{"formula": "NbMo2B4", "sg": "#71", "xc": "r²SCAN", "width of hyperbolic range [eV]": 0.00, "mean interband ε2 from 800 to 2500 nm": 58}
{"formula": "SnICl", "sg": "#62", "xc": "r2SCAN+rVV10", "mean Bader basin volume (Sn) [Å³]": 24.3, "mean Bader basin volume (I) [Å³]": 43.1, "mean Bader basin volume (Cl) [Å³]": 27.4}
{"formula": "Si (silicon)", "sg": "#8", "xc": "HSE06", "calculated band gap [eV]": 1.8, "experimental value": "Si (phase not stated): band gap = 1.12 eV (indirect, intrinsic)"}
{"formula": "Rb6CrF12", "sg": "P-1", "xc": "HSE06", "calculated least direct gap [eV]": 2.70}